Simulation summary

Within PBE, YAl3P2N2 (Cm) is found to have an E_f of -0.9 eV per atom.

the iron selenide FeSe (P4/nmm) was studied in rev-vdW-DF2 (remark: doubtful), where its E_f equals -0.3 eV per atom. As measured, it has a formation enthalpy of -69 kJ/mol (298 K).

2H-NbS2 (P63/mmc) was studied in MACE-MPA-0 (machine-learned potential) (remark: doubtful: it includes the strain energy of another functional's geometry), where its E_f equals -1.0 eV per atom. Measurements on NbS2 (phase not stated) find a formation enthalpy of -356 kJ/mol (298.15 K).

Within r2SCAN+D3(BJ)-ATM, an ultrathin sheet of tantalum tin sulfide TaSnS4 (P2/m) (1 layer) is found to have an E_f of -0.8 eV per atom.

Within PET-MAD-S 1.6 (machine-learned potential), Sn2GeSi21 (Cmm2) is found to have an E_f of 0.2 eV per atom.

the titanium cobalt nickel silicide Ti2CoNiSi2 (Pmn21) was studied in PBE, where its E_f equals -0.8 eV per atom.

Within PET-MAD-S 1.6 (machine-learned potential), the hafnium titanium carbide Hf2TiC3 (Cmmm) is found to have an E_f of -1.1 eV per atom.

Zr2Sn2SSe7 (Cm) was studied in LDA (remark: doubtful: it includes the strain energy of another functional's geometry), where its E_f equals -0.9 eV per atom.

NdMn6Si3Ge3 (P3m1) was studied in PBE, where its E_f equals -0.3 eV per atom.

Within PBEsol, Hf2Ti3CN4 (R-3m) is found to have an E_f of -1.7 eV per atom.

Within PBEsol, the iron indium antimonide Fe2InSb (P-6m2) is found to have an E_f of 0.0 eV per atom.

intermetallic LuSc3Os8 (P3m1) was studied in PET-OMat-S (machine-learned potential), where its E_f equals -0.4 eV per atom.